Calculated properties

Ti3Nb2C4 (C2/m, monoclinic) was studied in HISS, where its density of states within about 0.4 eV of the Fermi level equals 0.266 states/eV per atom.

Within GGA-PBEsol, Sr2Mg5Ag5 (Pmmm, orthorhombic) is found to have a volume of 22.8 Å³/atom.

Within rev-vdW-DF2, the LaZrNi2Ge2(11-20) surface (P-3m1, trigonal) (t_film = 8.3 Å) is found to have a work function of 4.11 eV.

Within r2SCAN+SOC, IrGe4 (P3121) is found to have a density of states within about 0.4 eV of the Fermi level of 0.213 states/eV per atom.

A (110) film of AgBr (about 14 Å thick) was studied in GGA-PBEsol, where its electron affinity equals 4.78 eV.

The Vac(Cu)⁰ defect (next to 6 Al and 3 Y) in YCuAl (P-62m, hexagonal) (supercell of 27 atoms) was studied in MGGAC, where its density of states within about 0.4 eV of the Fermi level equals 0.500 states/eV per atom.

InGaO3 (P61, hexagonal) was studied in MACE-MPA-0 (machine-learned potential), where its formation energy equals -1.79 eV/atom.

Within HSE, the (010) surface of CuHgInTe3 (Cm) (4.4 Å film) is found to have a theoretical band gap of 1.89 eV.